## MgHg2WN4 in I-42m
r²SCAN results
density ρ: 9.209 g cm⁻³
average nearest-neighbor distance: 2.015 Å
lattice parameter a: 4.860 Å
c-axis lattice parameter: 10.16 Å
mean distance between the mercury site and the 4 closest atoms: 2.305 Å

## tetragonal ordered LaCoSn$_{0.5}$Si$_{0.5}$ in P4mm, no. 99
r²SCAN results
density ρ: 6.684 g cm⁻³
average nearest-neighbor distance: 2.673 Å
lattice parameter a: 4.431 Å
c-axis lattice parameter: 6.864 Å
mean distance between the tin site and the 4 closest atoms: 2.651 Å

## rhombohedral CaO$_4$Zn$_3$ in R3m, no. 160
r²SCAN results
density ρ: 4.771 g cm⁻³
average nearest-neighbor distance: 1.988 Å
lattice parameter a: 3.324 Å
c-axis lattice parameter: 32.77 Å
mean distance between the calcium site and the 4 closest atoms: 2.167 Å

## cubic CMgY$_3$ in Pm$\bar{3}$m, no. 221, uniaxial strain ε = +2% along [110]
r²SCAN results
density ρ: 4.002 g cm⁻³
average nearest-neighbor distance: 2.703 Å
minimum first-shell distance around Y: 2.475 Å
first-shell Y bond distance (max.): 2.521 Å
average Poisson strain: -0.495 %

## Cs2Rb2OIBr in I4mm
r²SCAN results
density ρ: 3.775 g cm⁻³
average nearest-neighbor distance: 3.048 Å
lattice parameter a: 5.600 Å
c-axis lattice parameter: 18.50 Å
avg. distance from Br to its 9 NNs: 3.840 Å
avg. distance from I to its 9 NNs: 3.903 Å

## monoclinic ordered Cs$_{0.5}$Rb$_{0.5}$I$_{0.25}$Br$_{0.75}$ in Cm, no. 8
r²SCAN results
density ρ: 3.529 g cm⁻³
average nearest-neighbor distance: 3.552 Å
lattice parameter a: 19.72 Å
b lattice parameter: 4.951 Å
c-axis lattice parameter: 8.597 Å
conventional-cell β: 115.7 deg

## rhombohedral ordered BeS$_{0.2}$Te$_{0.8}$ in R3m, no. 160
HSE results
density ρ: 4.718 g cm⁻³
average nearest-neighbor distance: 2.330 Å
lattice parameter a: 3.886 Å
c-axis lattice parameter: 47.44 Å
mean distance between the beryllium site and the 4 closest atoms: 2.379 Å

## KAgCl2 in R-3m
HSE results
density ρ: 2.330 g cm⁻³
average nearest-neighbor distance: 2.547 Å
lattice parameter a: 4.803 Å
c-axis lattice parameter: 23.31 Å
mean distance between the silver site and the 2 closest atoms: 2.337 Å

## rhombohedral AgBa$_2$Br$_6$K in R3, no. 146
r²SCAN results
density ρ: 3.900 g cm⁻³
average nearest-neighbor distance: 3.011 Å
lattice parameter a: 7.966 Å
c-axis lattice parameter: 20.94 Å
mean distance between the potassium site and the 6 closest atoms: 3.237 Å

## CsRb3N6I2 in P4
r²SCAN results
density ρ: 3.642 g cm⁻³
average nearest-neighbor distance: 2.274 Å
lattice parameter a: 6.361 Å
c-axis lattice parameter: 8.195 Å
avg. distance from Rb to its 4 NNs: 3.126 Å
avg. distance from Cs to its 4 NNs: 3.243 Å

## monoclinic ordered WTiTe$_{2.5}$Se$_{1.5}$ in Pm, no. 6
rVV10 results
density ρ: 7.222 g cm⁻³
average nearest-neighbor distance: 2.662 Å
lattice parameter a: 6.226 Å
b lattice parameter: 3.590 Å
c-axis lattice parameter: 13.86 Å
conventional-cell β: 96.48 deg

## SrGe2Br3Cl3 in Cm
r²SCAN+rVV10 results
density ρ: 3.687 g cm⁻³
average nearest-neighbor distance: 2.692 Å
lattice parameter a: 17.02 Å
b lattice parameter: 4.138 Å
c-axis lattice parameter: 7.431 Å
conventional-cell β: 94.80 deg

## tetragonal GaInS$_4$Zn in I$\bar{4}$, no. 82
HSE results
density ρ: 3.948 g cm⁻³
average nearest-neighbor distance: 2.329 Å
lattice parameter a: 5.354 Å
c-axis lattice parameter: 11.10 Å
avg. distance from S to its 3 NNs: 2.376 Å
measured: a = 5.3, c = 10.5 Å (defect chalcopyrite)

## orthorhombic BIn$_4$Sb$_5$ in Imm2, no. 44
r²SCAN results
density ρ: 5.735 g cm⁻³
average nearest-neighbor distance: 2.621 Å
lattice parameter a: 4.425 Å
b lattice parameter: 22.32 Å
c-axis lattice parameter: 6.327 Å
mean distance between the indium site and the 4 closest atoms: 2.821 Å

## hexagonal AuPrSn in P6$_3$mc, no. 186
GGA-PBEsol results
density ρ: 10.49 g cm⁻³
average nearest-neighbor distance: 2.891 Å
lattice parameter a: 4.713 Å
c-axis lattice parameter: 7.513 Å
mean distance between the tin site and the 3 closest atoms: 2.798 Å

## tetragonal ordered Cd$_{0.2}$Hg$_{0.8}$Se in I$\bar{4}$, no. 82
r²SCAN results
density ρ: 7.394 g cm⁻³
average nearest-neighbor distance: 2.667 Å
lattice parameter a: 9.761 Å
c-axis lattice parameter: 6.173 Å
mean distance between the cadmium site and the 4 closest atoms: 2.657 Å

## monoclinic ordered Mg$_{0.25}$Zn$_{0.75}$GeO$_3$ in C2, no. 5
r²SCAN results
density ρ: 5.255 g cm⁻³
average nearest-neighbor distance: 1.799 Å
lattice parameter a: 9.725 Å
b lattice parameter: 9.038 Å
c-axis lattice parameter: 5.179 Å
conventional-cell β: 102.6 deg

## cubic Co$_2$MnSn in Fm$\bar{3}$m, no. 225, ε$_{biax}$ = +1.5% in the (001) plane
r²SCAN results
density ρ: 9.055 g cm⁻³
average nearest-neighbor distance: 2.590 Å
minimum first-shell distance around Mn: 2.590 Å
first-shell Mn bond distance (max.): 2.590 Å
(001) out-of-plane strain: -1.536 %

## Mg3Hf2ZrIr3Al3 in Imm2
HSE results
density ρ: 10.01 g cm⁻³
average nearest-neighbor distance: 2.758 Å
lattice parameter a: 4.518 Å
b lattice parameter: 13.55 Å
c-axis lattice parameter: 6.390 Å
avg. distance from Zr to its 8 NNs: 2.769 Å

## Mg5O2Te3 in I-4m2
r²SCAN results
density ρ: 3.953 g cm⁻³
average nearest-neighbor distance: 2.428 Å
lattice parameter a: 4.036 Å
c-axis lattice parameter: 27.66 Å
mean distance between the oxygen site and the 4 closest atoms: 2.145 Å

## cubic PPdSc in F$\bar{4}$3m, no. 216
r²SCAN results
density ρ: 5.695 g cm⁻³
average nearest-neighbor distance: 2.585 Å
lattice parameter a: 5.969 Å
mean distance between the phosphorus site and the 4 closest atoms: 2.585 Å

## orthorhombic CuRu$_3$Ti$_4$ in Pmmm, no. 47
r²SCAN results
density ρ: 8.062 g cm⁻³
average nearest-neighbor distance: 2.648 Å
lattice parameter a: 3.073 Å
b lattice parameter: 4.320 Å
c-axis lattice parameter: 8.661 Å
mean distance between the ruthenium site and the 8 closest atoms: 2.653 Å

## tetragonal Cs$_2$I$_4$Se in I4/mmm, no. 139
r²SCAN results
density ρ: 3.826 g cm⁻³
average nearest-neighbor distance: 3.155 Å
lattice parameter a: 8.457 Å
c-axis lattice parameter: 10.35 Å
mean distance between the cesium site and the 8 closest atoms: 3.956 Å

## cubic CoMnNiZn in F$\bar{4}$3m, no. 216
r²SCAN results
density ρ: 8.436 g cm⁻³
average nearest-neighbor distance: 2.478 Å
lattice parameter a: 5.722 Å
mean distance between the zinc site and the 8 closest atoms: 2.478 Å

## Ti2W in I4/mmm
r²SCAN results
density ρ: 9.323 g cm⁻³
average nearest-neighbor distance: 2.711 Å
lattice parameter a: 3.227 Å
c-axis lattice parameter: 9.565 Å
mean distance between the titanium site and the 14 closest atoms: 2.983 Å

## orthorhombic MgS$_6$Zn$_5$ in Pmm2, no. 25
r²SCAN results
density ρ: 3.749 g cm⁻³
average nearest-neighbor distance: 2.342 Å
lattice parameter a: 3.840 Å
b lattice parameter: 11.54 Å
c-axis lattice parameter: 5.433 Å
mean distance between the sulfur site and the 4 closest atoms: 2.354 Å

## monoclinic Ge$_6$S$_5$Te in C2/m, no. 12
r²SCAN results
density ρ: 4.677 g cm⁻³
average nearest-neighbor distance: 2.573 Å
lattice parameter a: 6.681 Å
b lattice parameter: 12.00 Å
c-axis lattice parameter: 6.812 Å
conventional-cell β: 109.8 deg

## trigonal dimolybdenum carbide (Mo$_2$C) in P$\bar{3}$m1, no. 164
r²SCAN results
density ρ: 9.042 g cm⁻³
average nearest-neighbor distance: 2.112 Å
lattice parameter a: 3.051 Å
c-axis lattice parameter: 4.645 Å
mean distance between the molybdenum site and the 3 closest atoms: 2.112 Å
measured: density 9.06 g/cm³ (Mo2C type, hexagonal, x-ray), a = 3.002, c = 4.729 Å (Mo2C type, pseudohexagonal)

## rhombohedral ordered PbGe$_{0.4}$Si$_{0.6}$ in R3m, no. 160
r²SCAN results
density ρ: 7.286 g cm⁻³
average nearest-neighbor distance: 2.598 Å
lattice parameter a: 3.788 Å
c-axis lattice parameter: 69.62 Å
mean distance between the lead site and the 4 closest atoms: 3.323 Å

## trigonal B$_7$GaN$_8$ in P3m1, no. 156
r²SCAN results
density ρ: 4.080 g cm⁻³
average nearest-neighbor distance: 1.585 Å
lattice parameter a: 5.279 Å
c-axis lattice parameter: 4.341 Å
avg. distance from Ga to its 4 NNs: 1.809 Å
avg. distance from B to its 4 NNs: 1.597 Å

## monoclinic Hg$_2$OS in Cm, no. 8
r²SCAN results
density ρ: 9.039 g cm⁻³
average nearest-neighbor distance: 2.289 Å
lattice parameter a: 13.28 Å
b lattice parameter: 3.896 Å
c-axis lattice parameter: 6.546 Å
conventional-cell β: 102.9 deg

## hexagonal AuTiZn in P6$_3$/mmc, no. 194
r²SCAN results
density ρ: 10.68 g cm⁻³
average nearest-neighbor distance: 2.649 Å
lattice parameter a: 4.514 Å
c-axis lattice parameter: 5.469 Å
mean distance between the gold site and the 14 closest atoms: 3.020 Å